Simulation summary

According to GGA-PBEsol, MgCd2HgS4 (space group Cm) has a mean distance from the S site to its 4 nearest neighbours of 2.511 Å.
At the PBE+D3(BJ) level, Cd1 Cu2 S4 Sn1 (space group C2) shows a mean distance from the S site to its 4 nearest neighbours of 2.567 Å.
At the DFT-LDA level, Cd4 Hg1 Mg3 S8 (space group Pm) shows a mean distance from the S site to its 4 nearest neighbours of 2.475 Å.